DFT results

| crystal | space group | case | theory | remark | result |
|---|---|---|---|---|---|
| tetragonal SrPd₂Si₂ | I4/mmm | (1 0 0) surface, slab thickness = 6.4 Å | HSE06 hybrid DFT | - | density of electronic states g(E) within roughly 0.2 eV on either side of the Fermi level 0.355 states/eV per atom |
| trigonal IrCo | P-3m1 | (10-11) surface, slab thickness = 8.8 Å | HISS | - | density of electronic states g(E) within roughly 0.2 eV on either side of the Fermi level 0.353 states/eV per atom; spin polarisation near the Fermi level 23.48 %; maximum spin magnetic moment on a single atom 2.277 μ_B |
| tetragonal NbRuCu | I4mm | (1 1 0) surface, slab thickness = 9.1 Å | r2SCAN meta-GGA | - | density of electronic states g(E) within roughly 0.2 eV on either side of the Fermi level 0.693 states/eV per atom |
| rhombohedral ErHCl | R-3m | free-standing 2D crystal, 1 ML | rVV10 | - | density of electronic states g(E) within roughly 0.2 eV on either side of the Fermi level 2.434 states/eV per atom; spin polarisation near the Fermi level -93.79 %; maximum spin magnetic moment on a single atom 2.539 μ_B |
| PdZn₅ | - | (010)-oriented slab, approximately 12 Å thick, with Mg on the outermost Zn sites | HSE06 hybrid DFT | doubtful | density of electronic states g(E) within roughly 0.2 eV on either side of the Fermi level 0.242 states/eV per atom |
| Ti2Rh6B | Fm-3m | - | HISS | - | density of electronic states g(E) within roughly 0.2 eV on either side of the Fermi level 0.400 states/eV per atom |
| tetragonal Mg₃La₄Y | P4/mmm | (1 1 0) surface, slab thickness = 13.6 Å | DFT (PBEsol) | - | density of electronic states g(E) within roughly 0.2 eV on either side of the Fermi level 1.347 states/eV per atom |
| OsOCl2 | Immm | sheet, 2 layers | rVV10 | - | density of electronic states g(E) within roughly 0.2 eV on either side of the Fermi level 0.234 states/eV per atom |
| orthorhombic TiMo | Pmmn | (1 0 0) surface, slab thickness = 11.1 Å | HSE06 hybrid DFT | - | density of electronic states g(E) within roughly 0.2 eV on either side of the Fermi level 0.859 states/eV per atom |
| orthorhombic RuNiSi | Pnma | (0 0 1) surface, slab thickness = 10.4 Å | r2SCAN meta-GGA | - | density of electronic states g(E) within roughly 0.2 eV on either side of the Fermi level 0.889 states/eV per atom |
| tetragonal NiFe | I4₁/amd | (1 1 0) surface, slab thickness = 9.9 Å | HSE06 hybrid DFT | - | density of electronic states g(E) within roughly 0.2 eV on either side of the Fermi level 0.239 states/eV per atom; spin polarisation near the Fermi level 30.79 %; maximum spin magnetic moment on a single atom 3.368 μ_B |
| trigonal V₃WAl₂C₂ | P3m1 | - | r2SCAN+SOC | - | density of electronic states g(E) within roughly 0.2 eV on either side of the Fermi level 0.530 states/eV per atom |
| monoclinic BaPt₂GeBi | P2₁/m | (0 1 0) surface, slab thickness = 9.3 Å | HISS+SOC | - | density of electronic states g(E) within roughly 0.2 eV on either side of the Fermi level 0.368 states/eV per atom |
| hexagonal Hf₄InC₂Sb | P-6m2 | (11-20) surface, slab thickness = 6.7 Å | DFT (PBEsol) | - | density of electronic states g(E) within roughly 0.2 eV on either side of the Fermi level 0.580 states/eV per atom |
| monoclinic Ta₂Mo₃S₁₀ | Cm | free-standing 2D crystal, 2 monolayers | HSE06+D3(BJ) | - | density of electronic states g(E) within roughly 0.2 eV on either side of the Fermi level 0.224 states/eV per atom |
| Ti3Ru | P4/mmm | (110) surface, 4.3 Å film | DFT (PBEsol) | - | density of electronic states g(E) within roughly 0.2 eV on either side of the Fermi level 1.359 states/eV per atom |
| Co₂Ni₂Cu | - | (10-10)-oriented slab, about 8 Å thick, orientation given in the ordered crystal's axes, with palladium in place of the outermost nickel | r2SCAN meta-GGA | - | density of electronic states g(E) within roughly 0.2 eV on either side of the Fermi level 0.762 states/eV per atom; spin polarisation near the Fermi level -61.96 %; maximum spin magnetic moment on a single atom 2.129 μ_B |
| orthorhombic CaNbBi₂O₈ | Cmmm | (0 1 0) surface, slab thickness = 10.7 Å | HSE06 hybrid DFT | - | density of electronic states g(E) within roughly 0.2 eV on either side of the Fermi level 0.103 states/eV per atom |
| MnGeTe3 | R-3 | - | r2SCAN meta-GGA | - | density of electronic states g(E) within roughly 0.2 eV on either side of the Fermi level 0.370 states/eV per atom; spin polarisation near the Fermi level 99.82 %; maximum spin magnetic moment on a single atom 4.239 μ_B |
| Hf5N4 | R-3m | (10-11) surface, 11.0 Å film | rev-vdW-DF2 | doubtful: the cells may differ in a second way, such as a distortion that only some of them made, so their differences needn't come from the stated change | density of electronic states g(E) within roughly 0.2 eV on either side of the Fermi level 0.463 states/eV per atom |
| monoclinic Fe₂IrRh₆ | C2/m | (1 0 0) surface, slab thickness = 12.4 Å | optB88-vdW | - | density of electronic states g(E) within roughly 0.2 eV on either side of the Fermi level 1.376 states/eV per atom; spin polarisation near the Fermi level 12.40 %; maximum spin magnetic moment on a single atom 2.971 μ_B |
| Ba2CoN2 | C2/m | - | vdW-DF-cx | - | density of electronic states g(E) within roughly 0.2 eV on either side of the Fermi level 0.520 states/eV per atom; spin polarisation near the Fermi level -44.08 %; maximum spin magnetic moment on a single atom 0.725 μ_B |
| monoclinic Pd₅Ag₂ | C2/c | (0 0 1) surface, slab thickness = 10.7 Å | r2SCAN+SOC | - | density of electronic states g(E) within roughly 0.2 eV on either side of the Fermi level 1.441 states/eV per atom |
| hexagonal Zr₂NiAsP | P6₃/mmc | (11-20) surface, slab thickness = 7.6 Å | r2SCAN meta-GGA | - | density of electronic states g(E) within roughly 0.2 eV on either side of the Fermi level 0.634 states/eV per atom |